Computed values

| formula | symmetry | case | theory | remark | extrinsic diffusion activation energy (fixed vacancy concentration) [eV] |
|---|---|---|---|---|---|
| N1 Nb1 | P-6m2 | Ta diffusing by the vacancy mechanism, Nb-site substitutional–vacancy pair, vacancy also on the Nb site | RPBE on r2SCAN geometries | the same calculation in r2SCAN missed its lab check | 2.99 |
| TaN | P-62m | In migration by the vacancy mechanism, on Ta's site, paired with a vacancy of Ta | RPBE on r2SCAN geometries | the same calculation in r2SCAN missed its lab check; may not be converged with the cell's size | 4.45 |
| Al1 Ir1 | Pm-3m | Sn diffusing by the vacancy mechanism, Al-site substitutional–vacancy pair, vacancy also on the Al site | RPBE on r2SCAN geometries | the same calculation in r2SCAN missed its lab check; an upper bound | 1.55 |
| Al1 Os1 | Pm-3m | vanadium diffusing by the vacancy mechanism, Al-site substitutional–vacancy pair, vacancy also on the Al site | DFT-r2SCAN | this method missed its lab check; a lower, disordered structure isn't counted | 4.92 |
| B2 Hf1 | P6/mmm | Re diffusing by the vacancy mechanism, Hf-site substitutional–vacancy pair, vacancy also on the Hf site | RPBE on r2SCAN geometries | the same calculation in r2SCAN missed its lab check; may not be converged with the cell's size | 5.01 |
| Ni3Si | Pm-3m | Al migration by the vacancy mechanism, on Ni's site, paired with a vacancy of Ni | optB86b-vdW on r2SCAN geometries | the same calculation in r2SCAN missed its lab check; an upper bound | 0.86 |
| Al3 Ru2 | I4/mmm | Ni diffusing by the vacancy mechanism, Al-site substitutional–vacancy pair, vacancy also on the Al site | DFT-r2SCAN | this method missed its lab check; an upper bound | 0.89 |
| Co1 Si2 | Fm-3m | Bi diffusing by the vacancy mechanism, Si-site substitutional–vacancy pair, vacancy also on the Si site | DFT-r2SCAN | this method missed its lab check | 0.55 |
| Nb2N | P-31m | Pd migration by the vacancy mechanism, on Nb's site, paired with a vacancy of Nb | optB86b-vdW on r2SCAN geometries | the same calculation in r2SCAN missed its lab check | 2.77 |
| N1 Zr1 | Fm-3m | Sb diffusing by the vacancy mechanism, N-site substitutional–vacancy pair, vacancy also on the N site | optB86b-vdW on r2SCAN geometries | the same calculation in r2SCAN missed its lab check | 2.99 |
| Mo3Al | Pm-3n | K migration by the vacancy mechanism, on Mo's site, paired with a vacancy of Mo | optB86b-vdW on r2SCAN geometries | the same calculation in r2SCAN missed its lab check | 2.05 |
| Al1 C1 Ta2 | P6<sub>3</sub>/mmc | Mo diffusing by the vacancy mechanism, Al-site substitutional–vacancy pair, vacancy also on the Al site | RPBE on r2SCAN geometries | the same calculation in r2SCAN missed its lab check | 1.31 |
| C1 Zr1 | Fm-3m | Y diffusing by the vacancy mechanism, Zr-site substitutional–vacancy pair, vacancy also on the Zr site | RPBE on r2SCAN geometries | the same calculation in r2SCAN missed its lab check; a lower path may be missing | 4.15 |
| Al1 Sc1 | Pm-3m | Ni diffusing by the vacancy mechanism, Al-site substitutional–vacancy pair, vacancy also on the Al site | optB86b-vdW on r2SCAN geometries | the same calculation in r2SCAN missed its lab check; the whole cell distorts, so it may depend on the cell's size | 2.06 |
| Al2 Pt1 | Fm-3m | W diffusing by the vacancy mechanism, Al-site substitutional–vacancy pair, vacancy also on the Al site | PBEsol on r2SCAN geometries | the same calculation in r2SCAN missed its lab check | 1.59 |
| Si2 Zr1 | Cmcm | Ga diffusing by the vacancy mechanism, on Si's site, paired with a Si vacancy, axes c < a < b | DFT-r2SCAN | this method missed its lab check | 1.42 |
| N1 Ta2 | P-31m | Sc diffusing by the vacancy mechanism, Ta-site substitutional–vacancy pair, vacancy also on the Ta site | RPBE on r2SCAN geometries | the same calculation in r2SCAN missed its lab check | 3.56 |
| Ru1 Si1 | Pm-3m | Ga diffusing by the vacancy mechanism, Si-site substitutional–vacancy pair, vacancy also on the Si site | PBEsol on r2SCAN geometries | the same calculation in r2SCAN missed its lab check; may not be converged with the cell's size | 1.99 |
| Si2 Ti1 | Cmcm | Sn diffusing by the vacancy mechanism, substituting for Si, with an Si vacancy partner, cell setting a < c < b | optB86b-vdW on r2SCAN geometries | the same calculation in r2SCAN missed its lab check | 0.40 |
| Mo1 P1 | P-6m2 | La diffusing by the vacancy mechanism, Mo-site substitutional–vacancy pair, vacancy also on the Mo site | optB86b-vdW on r2SCAN geometries | the same calculation in r2SCAN missed its lab check; a structure wasn't relaxed in its final electronic state; a saddle isn't fully relaxed; an upper bound | 3.48 |
| Al1 C1 Ti2 | P6<sub>3</sub>/mmc | La diffusing by the vacancy mechanism, Al-site substitutional–vacancy pair, vacancy also on the Al site | optB86b-vdW on r2SCAN geometries | the same calculation in r2SCAN missed its lab check | 0.31 |
| C2 Si1 Ti3 | P6<sub>3</sub>/mmc | La diffusing by the vacancy mechanism, Si-site substitutional–vacancy pair, vacancy also on the Si site | DFT-r2SCAN | this method missed its lab check | 0.60 |
| MoC | P-6m2 | Ag migration by the vacancy mechanism, on Mo's site, paired with a vacancy of Mo | RPBE on r2SCAN geometries | the same calculation in r2SCAN missed its lab check | 2.41 |
| Al1 Ru1 | Pm-3m | W diffusing by the vacancy mechanism, from substitutional W on the Ru sublattice plus an Ru vacancy, the most stable pair having W on an Al site | RPBE on r2SCAN geometries | the same calculation in r2SCAN missed its lab check; an upper bound | 1.77 |
| C1 Mo2 | Pbcn | Mn diffusing by the vacancy mechanism, substituting for Mo, with an Mo vacancy partner, cell setting a < c < b | optB86b-vdW on r2SCAN geometries | the same calculation in r2SCAN missed its lab check; a lower path may be missing | 2.47 |
| Al2 Cu1 | I4/mcm | Ir diffusing by the vacancy mechanism, from substitutional Ir on the Al sublattice plus an Al vacancy, the most stable pair having Ir on an Cu site | RPBE on r2SCAN geometries | the same calculation in r2SCAN missed its lab check; a lower, disordered structure isn't counted | 0.62 |
| N1 Ti2 | P4<sub>2</sub>/mnm | Rh diffusing by the vacancy mechanism, Ti-site substitutional–vacancy pair, vacancy also on the Ti site | DFT-r2SCAN | this method missed its lab check | 1.76 |
| C1 Hf1 | Fm-3m | Ru diffusing by the vacancy mechanism, C-site substitutional–vacancy pair, vacancy also on the C site | optB86b-vdW on r2SCAN geometries | the same calculation in r2SCAN missed its lab check | 2.17 |
| Hf1 N1 | Fm-3m | Nb diffusing by the vacancy mechanism, Hf-site substitutional–vacancy pair, vacancy also on the Hf site | RPBE on r2SCAN geometries | the same calculation in r2SCAN missed its lab check | 4.26 |
| Al3 Ni2 | P-3m1 | Nb diffusing by the vacancy mechanism, Ni-site substitutional–vacancy pair, vacancy also on the Ni site | DFT-r2SCAN | this method missed its lab check; may not be converged with the cell's size; an upper bound | 0.92 |
| N1 V1 | P-6m2 | Nb diffusing by the vacancy mechanism, replacing vanadium, with a vanadium-site vacancy as its partner | RPBE on r2SCAN geometries | the same calculation in r2SCAN missed its lab check | 2.28 |
| Al2 Au1 | Fm-3m | Sb diffusing by the vacancy mechanism, Al-site substitutional–vacancy pair, vacancy also on the Al site | optB86b-vdW on r2SCAN geometries | the same calculation in r2SCAN missed its lab check | 0.43 |